Computed values

compound; symmetry; system; method; remark; result
amorphous GaZnO_x (Ga/Zn = 5/1); -; "interstitial H (charge -1; with two electrons trapped on metals)"; DFT (r2SCAN); "not checked against measurements; a learned potential made the glass; with the core hole its sign may differ; some sites may ionize in a larger cell; some sites aren't minima in HSE06; most sites include a lasting rearrangement of the glass"; 1σ scatter of initial-state O 1s core-level binding-energy shifts over 36 sites, each averaged over the O (excluding hydroxyl O) within 4 Å of the defect, with respect to the same atoms in the defect-free structure 0.10 eV
bare Ta(110); -; "surface Ta atom (bonded to 10 Ta, and to As of the adsorbate; level with the adsorbate-free surface's top heavy atom) beside reacted AsH3 (split into As (on Ta) and 3 × H (on Ta)), coverage 0.81 per nm²"; r2SCAN ΔSCF on r2SCAN+rVV10 geometries; "its lab check passed, but had no case like this; other products may be lower"; "BE(Ta 4f7/2) relative to the Fermi edge with single-line experimental calibration 21.82 eV; tantalum 4f7/2 core-electron binding energy shift (ΔCEBE) from the same level in the substrate 0.25 eV; Ta 4f7/2 XPS shift due to initial-state effects, measured from the substrate's own peak 0.29 eV; Ta 4f7/2 core-level shift from the substrate line (final-state part only) -0.04 eV"
gaseous Hf(OtBu)3; -; name: tris(tert-butoxo)hafnium; G0W0@ωB97X-D3(BJ)//ωB97X-D3(BJ); not checked against measurements; "binding energy of occupied level 7, counted from the highest, with levels of like energy grouped 13.1 eV; binding energy of occupied level 8, counted from the highest, with levels of like energy grouped 13.4 eV; binding energy of occupied level 9, counted from the highest, with levels of like energy grouped 13.9 eV; binding energy of occupied level 10, counted from the highest, with levels of like energy grouped 15.3 eV; binding energy of occupied level 11, counted from the highest, with levels of like energy grouped 15.8 eV; binding energy of occupied level 12, counted from the highest, with levels of like energy grouped 18.1 eV"
the reaction AlH3(N(CH3)3)* → AlH3* + N(CH3)3* on Al/Ir-terminated IrAl(110) precovered with 9.8 F per nm²; -; 1.02 nm² cell; rev-vdW-DF2; "this method missed its lab check on clean surfaces' barriers; the layer has a lower arrangement that the search missed; the surface itself rearranges; counts from the reactant's rearranged layer; the search may have missed a lower arrangement of the layer; may include a further rebuilding of the surface; no saddle was found on the path"; maximum energy along the proposed reaction path, relative to the gas-phase reactant -4.01 eV
vanadium nitride VN; No. 187; Na(i) diffusion; DFT (r2SCAN); a structure wasn't relaxed in its final electronic state; "Bader atomic charge of sodium in the transition-state configuration 0.67 e; μ(Na) at the transition state 0 μ_B; transition-state relaxation volume 15.0 Å3; shortest Na–N separation in the transition-state geometry 1.83 Å; shortest Na–V separation in the transition-state geometry 2.19 Å"
monoclinic ZrO2; -; Au(Zr) defect, charge -2, spin 1/2, about C1 symmetry, nucleus: Zr with 7 O at 2.00 to 2.28 Å, 3.67 Å from the atom with the most spin; PBEsol on HSE06 geometries; "not checked against measurements; the sign means little, as η is near 1"; quadrupolar coupling constant of ⁹¹Zr -23.7 MHz
Se vacancy with added 2 H near the interface of amorphous Al2O3 on monolayer WSe2; -; at a depth of 1.6 Å in single-layer WSe2 from interface 1; HSE06+D3(BJ); one site in one model; "total spin magnetization in charge state -2 2 μ_B; largest Hirshfeld atomic magnetic moment, on W, in charge state -2 0.76 μ_B"
4H-SiC; No. 186; As(Si)-B(C) complex, 4H polytype, charge +1, spin 1/2, on the quasi-cubic site of C and the quasi-cubic site of Si, about C1 symmetry, nucleus: Si with 4 C at 1.88 to 1.91 Å, 4.77 Å from the atom with the most spin; r2SCAN on HSE06 geometries; "probably depends on the cell's size; rough, as it's sensitive to the k-mesh; the isotropic part lacks core polarization"; "isotropic hyperfine interaction with the ²⁹Si nucleus 7.98 MHz; axial component b of the ²⁹Si hyperfine tensor (A∥ = a + 2b) -3.02 MHz"
iridium oxide IrO2; No. 136; I(i) diffusion, highest-energy TS for 3D migration, I coordination: 5 O + 2 Ir; DFT (r2SCAN); -; "I Bader charge 1.33 e; Bader atomic volume of iodine 15.5 Å3"
molybdenum carbide Mo2C; No. 60; N(i) defect, additional low-energy N_i geometry, neighbours Mo ×6 and C ×2, nearest pristine-lattice Mo site at 2.07 Å; DFT (r2SCAN); rough, from a coarse k-mesh; defect relaxation volume 4.7 Å3
wurtzite AlN; No. 186; Ti(Al)-H(i) complex, charge +1, spin 1/2, about Cs symmetry, nucleus: Ti with 4 N at 1.94 to 2.14 Å, part of the defect and with the most spin; PBEsol on HSE06 geometries; this charge is never the stable one; N↑ − N↓ in the atom's Voronoi cell 0.814 electrons
a 3-atom Ti cluster on bare Ge(100), with buckled dimers (p(2×2)); -; lowest form found, including any reaction with the surface; DFT (PBEsol); "the same calculation in r2SCAN+rVV10 missed its lab check; an atom lies within the surface; it reacts with the surface, and a lower structure may well be missing"; "E/atom above the bulk metal -0.03 eV; Eb/n relative to isolated gas-phase atoms (positive = bound) 5.85 eV"